Computed values

Crystal, System, Method, Remark, Isotropic hyperfine coupling constant of ¹⁷⁷Hf [MHz], ¹⁷⁷Hf dipolar HFC A_dip (A∥ = A_iso + 2A_dip) [MHz]
monoclinic HfO2, "complex formed by yttrium replacing hafnium and tantalum replacing hafnium, charge -1, spin 1/2, about C1 symmetry, nucleus: Hf with 7 O at 2.01 to 2.28 Å, 3.4 Å from the atom with the most spin", PBEsol on HSE06 geometries, hardly checked against measurements for such a metal; the isotropic part lacks core polarization, 3.00, 0.69